- clean (110)-oriented GaAs surface, reaction AsH3(g) → AsH2* + H* (dissociative adsorption; AsH2 goes to the Ga atom and H to the N atom) at two bonded surface atoms (bare Ga and bare N), surface supercell of 1.35 nm²: r²SCAN+rVV10 d(As–Ga) at the TS (bond formed) 2.91 Å, d(H–N) at the TS (bond formed) 1.47 Å, TS bond length of the As–H bond that is cleaved 1.76 Å, lower bound on the size of the imaginary frequency along the reaction coordinate at the TS 1167 cm^-1